crystal	system	theory	highest Wiberg bond order from Zr to water
aqueous [Zr(C6H5O7)(OH)2(H2O)2]⁻	capped octahedral, singlet, ligand bound by 1 alcohol O and 2 carboxyl O, protonated at carboxyl O; ligand, in any protonation state: citrate	ωB97M-V/SMD//B3LYP-D4 with no outer waters	0.31